Relaxed structures from a DFT study of VN (Fm-3m); in tension along [111]

They can include metastable forms, forms that only their symmetry keeps from distorting, and reference structures, such as a clean host or a free molecule. Many lattices were held, and may come from another functional.

The crystal (VN), relaxed in r2SCAN with its tensile strain held at 1% and its other strains free:
{"group": "R-3m", "cell": {"a": 2.89, "c": 7.171}, "sites": [["N", "3b", 0, 0, 0.5], ["V", "3a", 0, 0, 0]]}

The crystal (VN), relaxed in r2SCAN with its tensile strain held at 2.5% and its other strains free:
{"group": "R-3m", "cell": {"a": 2.877, "c": 7.278}, "sites": [["N", "3b", 0, 0, 0.5], ["V", "3a", 0, 0, 0]]}

The crystal (VN), relaxed in r2SCAN with its tensile strain held at 5% and its other strains free:
{"group": "R-3m", "cell": {"a": 2.854, "c": 7.455}, "sites": [["N", "3b", 0, 0, 0.5], ["V", "3a", 0, 0, 0]]}

The crystal (VN), relaxed in r2SCAN with its tensile strain held at 7.5% and its other strains free:
{"group": "R-3m", "cell": {"a": 2.832, "c": 7.633}, "sites": [["N", "3b", 0, 0, 0.5], ["V", "3a", 0, 0, 0]]}

The crystal (VN), relaxed in r2SCAN with its tensile strain held at 10% and its other strains free:
{"group": "R-3m", "cell": {"a": 2.807, "c": 7.81}, "sites": [["N", "3b", 0, 0, 0.5], ["V", "3a", 0, 0, 0]]}

The crystal (VN), relaxed in r2SCAN with its tensile strain held at 12.5% and its other strains free:
{"group": "R-3m", "cell": {"a": 2.785, "c": 7.988}, "sites": [["N", "3b", 0, 0, 0.5], ["V", "3a", 0, 0, 0]]}

The crystal (VN), relaxed in r2SCAN with its tensile strain held at 15% and its other strains free:
{"group": "R-3m", "cell": {"a": 2.765, "c": 8.165}, "sites": [["N", "3b", 0, 0, 0.5], ["V", "3a", 0, 0, 0]]}

The crystal (VN), relaxed in r2SCAN with its tensile strain held at 17.5% and its other strains free:
{"group": "R-3m", "cell": {"a": 2.748, "c": 8.343}, "sites": [["N", "3b", 0, 0, 0.5], ["V", "3a", 0, 0, 0]]}

The crystal (VN), relaxed in r2SCAN with its tensile strain held at 20% and its other strains free:
{"group": "R-3m", "cell": {"a": 2.733, "c": 8.52}, "sites": [["N", "3b", 0, 0, 0.5], ["V", "3a", 0, 0, 0]]}

The crystal (VN), relaxed in r2SCAN with its tensile strain held at 22.5% and its other strains free:
{"group": "R-3m", "cell": {"a": 2.721, "c": 8.698}, "sites": [["N", "3b", 0, 0, 0.5], ["V", "3a", 0, 0, 0]]}

The crystal (VN), relaxed in r2SCAN with its tensile strain held at 25% and its other strains free:
{"group": "R-3m", "cell": {"a": 2.708, "c": 8.875}, "sites": [["N", "3b", 0, 0, 0.5], ["V", "3a", 0, 0, 0]]}

The crystal (VN), relaxed in r2SCAN with its tensile strain held at 27.5% and its other strains free:
{"group": "R-3m", "cell": {"a": 2.696, "c": 9.053}, "sites": [["N", "3b", 0, 0, 0.5], ["V", "3a", 0, 0, 0]]}

The crystal (VN), relaxed in r2SCAN with its tensile strain held at 30% and its other strains free:
{"group": "R-3m", "cell": {"a": 2.684, "c": 9.23}, "sites": [["N", "3b", 0, 0, 0.5], ["V", "3a", 0, 0, 0]]}

The crystal (VN), relaxed in r2SCAN with its tensile strain held at 32.5% and its other strains free:
{"group": "R-3m", "cell": {"a": 2.673, "c": 9.408}, "sites": [["N", "3b", 0, 0, 0.5], ["V", "3a", 0, 0, 0]]}

The crystal (VN), relaxed in r2SCAN with its tensile strain held at 35% and its other strains free:
{"group": "R-3m", "cell": {"a": 2.667, "c": 9.585}, "sites": [["N", "3b", 0, 0, 0.5], ["V", "3a", 0, 0, 0]]}

The crystal (VN), relaxed in r2SCAN with its tensile strain held at 37.5% and its other strains free:
{"group": "R-3m", "cell": {"a": 2.661, "c": 9.763}, "sites": [["N", "3b", 0, 0, 0.5], ["V", "3a", 0, 0, 0]]}

The crystal (VN), relaxed in r2SCAN with its tensile strain held at 40% and its other strains free:
{"group": "R-3m", "cell": {"a": 2.655, "c": 9.94}, "sites": [["N", "3b", 0, 0, 0.5], ["V", "3a", 0, 0, 0]]}

The crystal (VN), relaxed in r2SCAN with its tensile strain held at 42.5% and its other strains free:
{"group": "R-3m", "cell": {"a": 2.65, "c": 10.118}, "sites": [["N", "3b", 0, 0, 0.5], ["V", "3a", 0, 0, 0]]}

The crystal (VN), relaxed in r2SCAN with its tensile strain held at 45% and its other strains free:
{"group": "R-3m", "cell": {"a": 2.643, "c": 10.295}, "sites": [["N", "3b", 0, 0, 0.5], ["V", "3a", 0, 0, 0]]}

The crystal (VN), relaxed in r2SCAN with its tensile strain held at 47.5% and its other strains free:
{"group": "R-3m", "cell": {"a": 2.633, "c": 10.473}, "sites": [["N", "3b", 0, 0, 0.5], ["V", "3a", 0, 0, 0]]}

The crystal (VN), relaxed in r2SCAN with its tensile strain held at 52.5% and its other strains free:
{"group": "R-3m", "cell": {"a": 2.621, "c": 10.828}, "sites": [["N", "3b", 0, 0, 0.5], ["V", "3a", 0, 0, 0]]}

The crystal (VN), relaxed in r2SCAN with its tensile strain held at 55% and its other strains free:
{"group": "R-3m", "cell": {"a": 2.616, "c": 11.005}, "sites": [["N", "3b", 0, 0, 0.5], ["V", "3a", 0, 0, 0]]}

The crystal (VN), relaxed in r2SCAN with its tensile strain held at 57.5% and its other strains free:
{"group": "R-3m", "cell": {"a": 2.609, "c": 11.183}, "sites": [["N", "3b", 0, 0, 0.5], ["V", "3a", 0, 0, 0]]}

The crystal (VN), relaxed in r2SCAN with its tensile strain held at 50% and its other strains free:
{"group": "R-3m", "cell": {"a": 2.627, "c": 10.65}, "sites": [["N", "3b", 0, 0, 0.5], ["V", "3a", 0, 0, 0]]}

The crystal (VN), relaxed in PBEsol with its tensile strain held at 1% and its other strains free:
{"group": "R-3m", "cell": {"a": 2.871, "c": 7.126}, "sites": [["N", "3b", 0, 0, 0.5], ["V", "3a", 0, 0, 0]]}

The crystal (VN), relaxed in PBEsol with its tensile strain held at 2.5% and its other strains free:
{"group": "R-3m", "cell": {"a": 2.857, "c": 7.232}, "sites": [["N", "3b", 0, 0, 0.5], ["V", "3a", 0, 0, 0]]}

The crystal (VN), relaxed in PBEsol with its tensile strain held at 5% and its other strains free:
{"group": "R-3m", "cell": {"a": 2.834, "c": 7.408}, "sites": [["N", "3b", 0, 0, 0.5], ["V", "3a", 0, 0, 0]]}

The crystal (VN), relaxed in PBEsol with its tensile strain held at 7.5% and its other strains free:
{"group": "R-3m", "cell": {"a": 2.811, "c": 7.584}, "sites": [["N", "3b", 0, 0, 0.5], ["V", "3a", 0, 0, 0]]}

The crystal (VN), relaxed in PBEsol with its tensile strain held at 10% and its other strains free:
{"group": "R-3m", "cell": {"a": 2.786, "c": 7.761}, "sites": [["N", "3b", 0, 0, 0.5], ["V", "3a", 0, 0, 0]]}

The crystal (VN), relaxed in PBEsol with its tensile strain held at 12.5% and its other strains free:
{"group": "R-3m", "cell": {"a": 2.762, "c": 7.937}, "sites": [["N", "3b", 0, 0, 0.5], ["V", "3a", 0, 0, 0]]}

The crystal (VN), relaxed in PBEsol with its tensile strain held at 15% and its other strains free:
{"group": "R-3m", "cell": {"a": 2.741, "c": 8.113}, "sites": [["N", "3b", 0, 0, 0.5], ["V", "3a", 0, 0, 0]]}

The crystal (VN), relaxed in PBEsol with its tensile strain held at 17.5% and its other strains free:
{"group": "R-3m", "cell": {"a": 2.724, "c": 8.29}, "sites": [["N", "3b", 0, 0, 0.5], ["V", "3a", 0, 0, 0]]}

The crystal (VN), relaxed in PBEsol with its tensile strain held at 20% and its other strains free:
{"group": "R-3m", "cell": {"a": 2.708, "c": 8.466}, "sites": [["N", "3b", 0, 0, 0.5], ["V", "3a", 0, 0, 0]]}

The crystal (VN), relaxed in PBEsol with its tensile strain held at 22.5% and its other strains free:
{"group": "R-3m", "cell": {"a": 2.695, "c": 8.643}, "sites": [["N", "3b", 0, 0, 0.5], ["V", "3a", 0, 0, 0]]}

The crystal (VN), relaxed in PBEsol with its tensile strain held at 25% and its other strains free:
{"group": "R-3m", "cell": {"a": 2.682, "c": 8.819}, "sites": [["N", "3b", 0, 0, 0.5], ["V", "3a", 0, 0, 0]]}

The crystal (VN), relaxed in PBEsol with its tensile strain held at 27.5% and its other strains free:
{"group": "R-3m", "cell": {"a": 2.67, "c": 8.995}, "sites": [["N", "3b", 0, 0, 0.5], ["V", "3a", 0, 0, 0]]}

The crystal (VN), relaxed in PBEsol with its tensile strain held at 30% and its other strains free:
{"group": "R-3m", "cell": {"a": 2.657, "c": 9.172}, "sites": [["N", "3b", 0, 0, 0.5], ["V", "3a", 0, 0, 0]]}

The crystal (VN), relaxed in PBEsol with its tensile strain held at 32.5% and its other strains free:
{"group": "R-3m", "cell": {"a": 2.646, "c": 9.348}, "sites": [["N", "3b", 0, 0, 0.5], ["V", "3a", 0, 0, 0]]}

The crystal (VN), relaxed in PBEsol with its tensile strain held at 35% and its other strains free:
{"group": "R-3m", "cell": {"a": 2.64, "c": 9.525}, "sites": [["N", "3b", 0, 0, 0.5], ["V", "3a", 0, 0, 0]]}

The crystal (VN), relaxed in PBEsol with its tensile strain held at 37.5% and its other strains free:
{"group": "R-3m", "cell": {"a": 2.634, "c": 9.701}, "sites": [["N", "3b", 0, 0, 0.5], ["V", "3a", 0, 0, 0]]}

The crystal (VN), relaxed in PBEsol with its tensile strain held at 40% and its other strains free:
{"group": "R-3m", "cell": {"a": 2.628, "c": 9.877}, "sites": [["N", "3b", 0, 0, 0.5], ["V", "3a", 0, 0, 0]]}

The crystal (VN), relaxed in PBEsol with its tensile strain held at 42.5% and its other strains free:
{"group": "R-3m", "cell": {"a": 2.623, "c": 10.054}, "sites": [["N", "3b", 0, 0, 0.5], ["V", "3a", 0, 0, 0]]}

The crystal (VN), relaxed in PBEsol with its tensile strain held at 45% and its other strains free:
{"group": "R-3m", "cell": {"a": 2.615, "c": 10.23}, "sites": [["N", "3b", 0, 0, 0.5], ["V", "3a", 0, 0, 0]]}

The crystal (VN), relaxed in PBEsol with its tensile strain held at 47.5% and its other strains free:
{"group": "R-3m", "cell": {"a": 2.607, "c": 10.406}, "sites": [["N", "3b", 0, 0, 0.5], ["V", "3a", 0, 0, 0]]}

The crystal (VN), relaxed in PBEsol with its tensile strain held at 50% and its other strains free:
{"group": "R-3m", "cell": {"a": 2.602, "c": 10.583}, "sites": [["N", "3b", 0, 0, 0.5], ["V", "3a", 0, 0, 0]]}

The crystal (VN), relaxed in PBEsol with its tensile strain held at 55% and its other strains free:
{"group": "R-3m", "cell": {"a": 2.593, "c": 10.936}, "sites": [["N", "3b", 0, 0, 0.5], ["V", "3a", 0, 0, 0]]}

The crystal (VN), relaxed in PBEsol with its tensile strain held at 57.5% and its other strains free:
{"group": "R-3m", "cell": {"a": 2.585, "c": 11.112}, "sites": [["N", "3b", 0, 0, 0.5], ["V", "3a", 0, 0, 0]]}

The crystal (VN), relaxed in PBEsol with its tensile strain held at 52.5% and its other strains free:
{"group": "R-3m", "cell": {"a": 2.597, "c": 10.759}, "sites": [["N", "3b", 0, 0, 0.5], ["V", "3a", 0, 0, 0]]}

The crystal (VN), relaxed in RPBE with its tensile strain held at 1% and its other strains free:
{"group": "R-3m", "cell": {"a": 2.919, "c": 7.245}, "sites": [["N", "3b", 0, 0, 0.5], ["V", "3a", 0, 0, 0]]}

The crystal (VN), relaxed in RPBE with its tensile strain held at 2.5% and its other strains free:
{"group": "R-3m", "cell": {"a": 2.906, "c": 7.352}, "sites": [["N", "3b", 0, 0, 0.5], ["V", "3a", 0, 0, 0]]}

The crystal (VN), relaxed in RPBE with its tensile strain held at 5% and its other strains free:
{"group": "R-3m", "cell": {"a": 2.884, "c": 7.532}, "sites": [["N", "3b", 0, 0, 0.5], ["V", "3a", 0, 0, 0]]}

The crystal (VN), relaxed in RPBE with its tensile strain held at 7.5% and its other strains free:
{"group": "R-3m", "cell": {"a": 2.86, "c": 7.711}, "sites": [["N", "3b", 0, 0, 0.5], ["V", "3a", 0, 0, 0]]}

The crystal (VN), relaxed in RPBE with its tensile strain held at 10% and its other strains free:
{"group": "R-3m", "cell": {"a": 2.836, "c": 7.89}, "sites": [["N", "3b", 0, 0, 0.5], ["V", "3a", 0, 0, 0]]}

The crystal (VN), relaxed in RPBE with its tensile strain held at 12.5% and its other strains free:
{"group": "R-3m", "cell": {"a": 2.813, "c": 8.07}, "sites": [["N", "3b", 0, 0, 0.5], ["V", "3a", 0, 0, 0]]}

The crystal (VN), relaxed in RPBE with its tensile strain held at 15% and its other strains free:
{"group": "R-3m", "cell": {"a": 2.793, "c": 8.249}, "sites": [["N", "3b", 0, 0, 0.5], ["V", "3a", 0, 0, 0]]}

The crystal (VN), relaxed in RPBE with its tensile strain held at 17.5% and its other strains free:
{"group": "R-3m", "cell": {"a": 2.777, "c": 8.428}, "sites": [["N", "3b", 0, 0, 0.5], ["V", "3a", 0, 0, 0]]}

The crystal (VN), relaxed in RPBE with its tensile strain held at 20% and its other strains free:
{"group": "R-3m", "cell": {"a": 2.763, "c": 8.608}, "sites": [["N", "3b", 0, 0, 0.5], ["V", "3a", 0, 0, 0]]}

The crystal (VN), relaxed in RPBE with its tensile strain held at 22.5% and its other strains free:
{"group": "R-3m", "cell": {"a": 2.75, "c": 8.787}, "sites": [["N", "3b", 0, 0, 0.5], ["V", "3a", 0, 0, 0]]}

The crystal (VN), relaxed in RPBE with its tensile strain held at 25% and its other strains free:
{"group": "R-3m", "cell": {"a": 2.739, "c": 8.966}, "sites": [["N", "3b", 0, 0, 0.5], ["V", "3a", 0, 0, 0]]}

The crystal (VN), relaxed in RPBE with its tensile strain held at 27.5% and its other strains free:
{"group": "R-3m", "cell": {"a": 2.728, "c": 9.146}, "sites": [["N", "3b", 0, 0, 0.5], ["V", "3a", 0, 0, 0]]}

The crystal (VN), relaxed in RPBE with its tensile strain held at 30% and its other strains free:
{"group": "R-3m", "cell": {"a": 2.717, "c": 9.325}, "sites": [["N", "3b", 0, 0, 0.5], ["V", "3a", 0, 0, 0]]}

The crystal (VN), relaxed in RPBE with its tensile strain held at 32.5% and its other strains free:
{"group": "R-3m", "cell": {"a": 2.707, "c": 9.504}, "sites": [["N", "3b", 0, 0, 0.5], ["V", "3a", 0, 0, 0]]}

The crystal (VN), relaxed in RPBE with its tensile strain held at 35% and its other strains free:
{"group": "R-3m", "cell": {"a": 2.7, "c": 9.684}, "sites": [["N", "3b", 0, 0, 0.5], ["V", "3a", 0, 0, 0]]}

The crystal (VN), relaxed in RPBE with its tensile strain held at 37.5% and its other strains free:
{"group": "R-3m", "cell": {"a": 2.696, "c": 9.863}, "sites": [["N", "3b", 0, 0, 0.5], ["V", "3a", 0, 0, 0]]}

The crystal (VN), relaxed in RPBE with its tensile strain held at 40% and its other strains free:
{"group": "R-3m", "cell": {"a": 2.691, "c": 10.042}, "sites": [["N", "3b", 0, 0, 0.5], ["V", "3a", 0, 0, 0]]}

The crystal (VN), relaxed in RPBE with its tensile strain held at 42.5% and its other strains free:
{"group": "R-3m", "cell": {"a": 2.687, "c": 10.222}, "sites": [["N", "3b", 0, 0, 0.5], ["V", "3a", 0, 0, 0]]}

The crystal (VN), relaxed in RPBE with its tensile strain held at 45% and its other strains free:
{"group": "R-3m", "cell": {"a": 2.681, "c": 10.401}, "sites": [["N", "3b", 0, 0, 0.5], ["V", "3a", 0, 0, 0]]}

The crystal (VN), relaxed in RPBE with its tensile strain held at 47.5% and its other strains free:
{"group": "R-3m", "cell": {"a": 2.673, "c": 10.58}, "sites": [["N", "3b", 0, 0, 0.5], ["V", "3a", 0, 0, 0]]}

The crystal (VN), relaxed in RPBE with its tensile strain held at 52.5% and its other strains free:
{"group": "R-3m", "cell": {"a": 2.664, "c": 10.939}, "sites": [["N", "3b", 0, 0, 0.5], ["V", "3a", 0, 0, 0]]}

The crystal (VN), relaxed in RPBE with its tensile strain held at 55% and its other strains free:
{"group": "R-3m", "cell": {"a": 2.659, "c": 11.118}, "sites": [["N", "3b", 0, 0, 0.5], ["V", "3a", 0, 0, 0]]}

The crystal (VN), relaxed in RPBE with its tensile strain held at 57.5% and its other strains free:
{"group": "R-3m", "cell": {"a": 2.653, "c": 11.297}, "sites": [["N", "3b", 0, 0, 0.5], ["V", "3a", 0, 0, 0]]}

The crystal (VN), relaxed in RPBE with its tensile strain held at 50% and its other strains free:
{"group": "R-3m", "cell": {"a": 2.668, "c": 10.759}, "sites": [["N", "3b", 0, 0, 0.5], ["V", "3a", 0, 0, 0]]}
